DFT results

GGA-PBE run on rock-salt VN (Fm-3m) finished: E_form = -0.96 eV per atom [experiment: formation enthalpy = -217.1 kJ/mol (fcc)]
r²SCAN run on W4MnB3 (I4/mcm) finished: E_form = -0.36 eV per atom
r2SCAN+U run on MnAuF5 (P4/mmm) finished: mean atomic volume = 17.7 Å³ per atom
AFQMC on cohesion (with the RPA's size correction) run on Na3AlH6 (P2_1/c) finished: AFQMC cohesive energy = 2.37 eV per atom, relative correlation contribution to the cohesive energy = 28 %